{"formula": "orthorhombic La3NS3", "sg": "Pnma, #62", "case": "at 300 K", "xc": "DFT-r2SCAN", "Λ_median of heat-carrying phonons [nm]": 15, "median heat-carrier speed [km s⁻¹]": 1.9, "median relaxation time of heat-carrying phonons [ps]": 8.2}
{"formula": "orthorhombic InYSr2S5", "sg": "Cmc21, #36", "xc": "DFT-HSE06", "high-frequency relative permittivity": 5.30, "refractive index": 2.30, "birefringence": 0.036, "reflectance R (hν < Eg)": 0.155, "clamped-ion polarisability [Å³ per formula unit]": 31.0}
{"formula": "orthorhombic V2Ni3O8", "sg": "Cmce, #64", "xc": "PBEsol+U", "static relative permittivity": 10.0}
{"formula": "MgHgCd2S4", "sg": "I-42m", "case": "electrons", "xc": "r2SCAN + spin-orbit coupling", "Seebeck coefficient S at T = 300 K and doping concentration 1e+18 cm⁻³ [μV K⁻¹]": -281, "Seebeck coefficient S at T = 300 K and doping concentration 1e+19 cm⁻³ [μV K⁻¹]": -112, "Seebeck coefficient S at T = 300 K and doping concentration 1e+20 cm⁻³ [μV K⁻¹]": -31}
{"formula": "tetragonal SnZn2Se4", "sg": "I-4, #82", "case": "at 300 K", "xc": "r2SCAN+rVV10", "lattice component of thermal conductivity (κl) [W/m-K]": 6.2, "phonon thermal conductivity of the isotopically pure crystal [W/m-K]": 6.4, "phonon thermal conductivity for a grain size of 100 nm [W/m-K]": 3.5, "lattice thermal diffusivity αL [mm²/s]": 4.0, "CV per unit volume [MJ/(m³ K)]": 1.57, "Cv-weighted anharmonic phonon linewidth as % of frequency": 0.92}
{"formula": "monoclinic CrGaS3", "sg": "C2/c, #15", "xc": "DFT-r2SCAN", "heat capacity per unit mass at constant volume and 298 K [kJ/(kg K)]": 0.503}
{"formula": "6H-perovskite ZnBa3Sb2O9", "case": "at 300 K", "xc": "DFT-r2SCAN", "phononic part of the thermal conductivity for heat flow along the crystallographic a axis [W/m-K]": 1.9, "κph ∥ b [W/m-K]": 1.9, "lattice thermal conductivity along the c axis [W/m-K]": 2.0}
{"formula": "chalcopyrite In0.5Ga0.5P", "case": "CB electrons", "xc": "HSE06 + spin-orbit coupling", "Seebeck coefficient S at T = 600 K and doping concentration 1e+18 cm⁻³ [μV K⁻¹]": -324, "Seebeck coefficient S at T = 600 K and doping concentration 1e+19 cm⁻³ [μV K⁻¹]": -169, "Seebeck coefficient S at T = 600 K and doping concentration 1e+20 cm⁻³ [μV K⁻¹]": -162}
{"formula": "rhombohedral ordered Mg0.8Zn0.2Se", "sg": "R3m, #160", "xc": "r2SCAN+rVV10", "rms displacement of Mg along c at 298 K [Å]": 0.124, "√⟨u_⊥c²⟩ of Mg at 298 K [Å]": 0.124, "rms displacement of Zn along c at 298 K [Å]": 0.121, "√⟨u_⊥c²⟩ of Zn at 298 K [Å]": 0.124, "rms displacement of Se along c at 298 K [Å]": 0.113, "√⟨u_⊥c²⟩ of Se at 298 K [Å]": 0.113}
{"formula": "tetragonal ordered Sr0.5Ca0.5WO4", "sg": "I-4m2, #119", "xc": "DFT-r2SCAN", "average vibrational frequency of the strontium atoms [cm^-1]": 153, "average vibrational frequency of the calcium atoms [cm^-1]": 178, "average vibrational frequency of the tungsten atoms [cm^-1]": 197, "average vibrational frequency of the oxygen atoms [cm^-1]": 439}
{"formula": "orthorhombic ZnY2S4", "sg": "Pnma, #62", "case": "CB electrons", "xc": "HSE06 + spin-orbit coupling", "Seebeck coefficient S at T = 900 K and doping concentration 1e+18 cm⁻³ [μV K⁻¹]": -704, "Seebeck coefficient S at T = 900 K and doping concentration 1e+19 cm⁻³ [μV K⁻¹]": -506, "Seebeck coefficient S at T = 900 K and doping concentration 1e+20 cm⁻³ [μV K⁻¹]": -310, "Seebeck coefficient S at T = 900 K and doping concentration 1e+21 cm⁻³ [μV K⁻¹]": -129}
{"formula": "tetragonal Hf2Y2O5Se2", "sg": "I4/mmm, #139", "case": "mobile holes (h⁺)", "xc": "HSE06 + spin-orbit coupling", "Seebeck coefficient S at T = 300 K and doping concentration 1e+18 cm⁻³ [μV K⁻¹]": 466, "Seebeck coefficient S at T = 300 K and doping concentration 1e+19 cm⁻³ [μV K⁻¹]": 268, "Seebeck coefficient S at T = 300 K and doping concentration 1e+20 cm⁻³ [μV K⁻¹]": 81, "Seebeck coefficient S at T = 300 K and doping concentration 1e+21 cm⁻³ [μV K⁻¹]": 15}